Computed values

Calculations on a surface Ta atom (bonded to 4 N, and to N of the adsorbate; 0.6 Å below the adsorbate-free surface's top heavy atom) beside reacted trisilylamine (split into SiH2 (on N and Ta), 3 × H (on Ta) and H4NSi2 (on N and Ta)) on distorted form of the adsorbate-free c-TaN(100) surface (coverage 0.65 per nm²) with r²SCAN ΔSCF on r²SCAN+rVV10 geometries (remark: its lab check passed, but had no case like this; the thin slab distorts; the surface is metastable, as it has a lower form; the slab is probably too thin, so it may be 0.4 eV off; its calibration, in a metal, may not carry over; other products may be lower) yield a Ta 4f7/2 core-level binding energy relative to EF (calibrated against one experimental peak) of 23.62 eV.